Calculated properties

formula & symmetry & case & functional & remark & result \\
\hline
baddeleyite (O2Zr) & - & Si-on-Zr substitution next to an O interstitial, charge state -2, 3-fold coordinated O site, C1 symmetry & r2SCAN meta-GGA & - & mean bond length d_Si–O from the defect Si to its 4 nearest O atoms (72-atom host supercell, 1×1×1 k-mesh) 1.653 Å; mean bond length d_O–Zr from the defect O to its 2 nearest Zr atoms (72-atom host supercell, 1×1×1 k-mesh) 2.089 Å; net spin magnetic moment 0 Bohr magnetons \\
α-cristobalite SiO2(101) with 4.9 single silanols per nm² & - & band of the O-H stretch of OH bonded to Hf (the lower in wavenumber of 2 such; one mode per cell) at the reacting site after the step Hf-O-H* + SiH(NMe2)3 → Hf-O-SiH(NMe2)2* + HNMe2 (earlier: HfCl4 binds at O-H and loses Cl as HCl, then H2O replaces the grafted group's Cl with OH, releasing HCl (three times)), 1.6 nm² cell & rev-vdW-DF2 & the product may have lower forms & mean internuclear distance r of the bonds taking part in the stretch 0.972 Å \\
Cl2 adsorbed on a bare Si0.5Ge0.5(100) slab, p(2×2), dimers buckled & - & coverage 0.82 per nm², reacted: split into 2 × Cl (on Si), 1 Cl-Cl bond opened & rev-vdW-DF2//r2SCAN+rVV10 & the same calculation in r2SCAN+rVV10 missed its lab check; one random arrangement of the alloy & reaction energy for chemisorption from the gas, with reaction at the surface (negative = exothermic) -4.71 eV \\
cubic ordered Mg0.75Cd0.25Te & P-43m & B interstitial, chemically ordered alloy & DD-RSH-CAM & a lower state may be missing; a charge may not be stable; a further charge may be stable; this method missed its lab check & lower end of the stable charge-state range -2 e \\